Formula  System  Method  Remark  Harmonic wavenumber (intensity-weighted mean) [cm-1]  Harmonic wavenumber with D in place of H [cm-1]
α-cristobalite SiO2(101) surface with 4.9 single silanol groups per nm²  band of the Si-O stretch of OH bonded to Si (mixed with the bend of OH bonded to Si; motion of the slab's own bonds; 5 modes per cell) at the reacting site before the step O-SiMe3* + HfCl4 → O-HfCl3* + SiMe3Cl (earlier: SiMe3(NMe2) binds at O-H and loses NMe2 as HNMe2), lateral cell size 1.6 nm²  r²SCAN+rVV10  such values missed their lab check in r2SCAN+rVV10  920  902